SnSi2Ge3 [I-4m2, no. 119], ε_[001] = +1%, uniaxial / DFT-PBEsol / volume 23.6 Å3/atom